bare TiN(100), RuO4 adsorbed on a full inhibitor layer of butanoic acid (bound by nPrCOOH → C4H7O2* + ½ H2; 5.6 per nm²), less one molecule per cell,, 1.78 nm² cell by transition-state theory on r2SCAN+rVV10 (remark: not checked against measurements; with estimated vibrations) => Arrhenius activation energy for molecular desorption (250 °C) 5.33 eV, log10(A_des / s⁻¹) for molecular desorption at 250 °C 17.8, common logarithm of k_des in s⁻¹ for the molecularly adsorbed species leaving intact at 150 °C -45.7, common logarithm of k_des in s⁻¹ for the molecularly adsorbed species leaving intact at 250 °C -33.6, common logarithm of k_des in s⁻¹ for the molecularly adsorbed species leaving intact at 350 °C -25.3
α-cristobalite SiO2(101) with 4.9 Si-H per nm², reaction Si-H* + Mo(PhEt)2 → Si-Mo(PhEt)(PhEt·H)* (Mo(PhEt)2 = bis(ethylbenzene)molybdenum), 1.63 nm² cell, gas at 10 Pa by transition-state theory on HSE06-D3(BJ)//r2SCAN+rVV10 (remark: r2SCAN+rVV10 missed its lab check on sticking probabilities; a lower path may exist; the path runs on past a lower product; the product can fall back, so it assumes a further step that takes 1 s; the saddle may be that of another motion; with estimated vibrations) => common logarithm of the net per-site reaction rate in s⁻¹ at 150 °C, competition from other reactions ignored -21.2, common logarithm of the net per-site reaction rate in s⁻¹ at 250 °C, competition from other reactions ignored -19.7, common logarithm of the net per-site reaction rate in s⁻¹ at 350 °C, competition from other reactions ignored -18.7, common logarithm of the net per-site reaction rate in s⁻¹ at 450 °C, competition from other reactions ignored -17.9
bare Cu(111) surface, inhibitor layer of isopropanol (bound by iPrOH → C3H7O* + ½ H2), 1.48 nm² cell, 0.7 molecules per nm² by r2SCAN+rVV10 => surface work function 4.48 eV
amorphous HfO₂ with 6.7 OH per 100 Å² of surface, tris(methylcyclopentadienyl)yttrium adsorbed on a full inhibitor layer of butanethiol (bound by BuSH + OH* → C4H9S* + H2O; 3.3 per nm²), less one molecule per cell,, 1.19 nm² cell, gas at 10 Pa by transition-state theory on r2SCAN+rVV10 (remark: not checked against measurements; one patch of a glass that a learned potential made; with estimated vibrations) => common logarithm of the fraction of sites occupied by the intact molecule at equilibrium at 250 °C, disregarding reactions -2.1